According to PBE, Co₃Pt₂Ni₃ intermetallic [No. 115] has a magnetization M of 1.0 μB per atom.
At the WC level, iron carbide (Fe₂C) [No. 58] shows a magnetization M of 1.0 μB per atom. Experimentally, Fe2C (χ, C2/c) has a saturation moment per atom of 1.17 μB.
At the WC level, strontium hafnium tin oxide (Sr₂HfSnO₆) [No. 87] shows a volume of 13 Å³/atom.
According to PBEsol, Sc2AlGaN4 [Pmmm] (remark: doubtful) has an average electronic part of the relative permittivity of 11.24 and an orientationally averaged refractive index in the long-wavelength limit of 3.353.